Calculated properties

1. Ar diffusion along the Σ11 (113)[1-10] symmetric tilt grain boundary in fcc Rh: r2SCAN (remark: this method missed its lab check) energy of substitutional Ar relative to the lowest-energy Ar configuration there 0.30 eV, energy difference between the substitutional Ar–vacancy pair on Rh sites and the most stable state of Ar there 0.00 eV